Simulation summary

MVS predicts that Ti2Ru4NiAl3 (P4mm) has a mean density of states in a window of roughly ±0.2 eV centred on E$_{F}$ of 0.436 states/eV per atom.
DFT-r2SCAN gives cubic Ti$_{2}$MoIr (No. 225) a mean density of states in a window of roughly ±0.2 eV centred on E$_{F}$ of 0.802 states/eV per atom, a mean Fermi velocity ⟨v$_{F}$⟩ of 3.997 10⁵ m/s, a G$_{H}$ of 95.17 GPa, an E$_{VRH}$ of 249.8 GPa, a C11 of 385.5 GPa and a C12 of 140.3 GPa.